Simulation summary

1. Sc3InO2 (Pmmn), neutral Sc interstitial, 24-atom cell, from the pure elements: r²SCAN+rVV10 formation enthalpy 3.85 eV
2. 1T-CrTe2 (#164), neutral interstitial H, 27 atoms per supercell: r²SCAN (remark: doubtful) net μ_spin per cell 23.23 μ_B
3. Lu2S3O (Cm): r²SCAN+D4 (remark: doubtful) average electron effective mass 0.76 m_e
4. InAlSbAs (#156), (11-20) surface plane, 13.0 Å thick layer: HSE06 CBM depth below vacuum 3.89 eV
5. NbW3S8 (#166): rev-vdW-DF2 (remark: doubtful: the cell and its end members may not have kept one structure) formation energy referenced to the R-3m phases of NbS2 and WS2 -7.705 meV atom⁻¹
6. Ta2WVS8 (#156), neutral missing Ta atom (site 2 of 2), 36 atoms per supercell: HSE06+D3(BJ) (remark: doubtful) net μ_spin per cell 3.953 μ_B
7. Ba5Bi3O (#69): r²SCAN unit cell dimension a 12.84 angstrom, unit cell dimension b 13.79 angstrom, cell parameter along the c axis 15.99 angstrom
8. PbSnSSe (#160), (11-20) surface plane, 4.2 Å thick layer: HSE06 (remark: doubtful: the cells may differ in a second way, such as a distortion that only some of them made, so their differences needn't come from the stated change) surface energy 0.11 J m-2
9. YMnNiGe2 (#119): r²SCAN volume per atom 16.9 Å³ per atom
10. Au5Cu2 (#15), (110) surface plane, 8.9 Å thick layer: r²SCAN+SOC (remark: doubtful: it includes the strain energy of another functional's geometry) surface energy 1.09 J m-2
11. LaYRuCu, film, in (110) orientation,, thickness: approx. 7 Å: r²SCAN vacuum work function 3.15 eV
12. Sr2Pd3AuGa4 (#115), Cd-for-Ga substitution (site 1 of 3), 1 of 16 replaced: N12 density of states within about 0.4 eV of the Fermi energy 0.495 states/eV per atom
13. CaZn2GaAl (Imm2), (100) surface, 6.1 Å film: HSE06 (remark: doubtful: it includes the strain energy of another functional's geometry) surface energy 1.09 J m-2
14. Pb6SnS7 (#148): HSE06 unit cell dimension a 11.13 angstrom, cell parameter along the c axis 10.30 angstrom
15. Ca4Ir2PdPtN4 (#69): mBEEF (remark: doubtful: it includes the strain energy of another functional's geometry) formation energy referenced to the Pmmm phases of Ca2IrPtN2 and Ca2IrPdN2 -2.495 meV atom⁻¹
16. CdHg2Mg2S4Se (#44): r²SCAN-L density of states within about 0.4 eV of the Fermi energy 0.208 states/eV per atom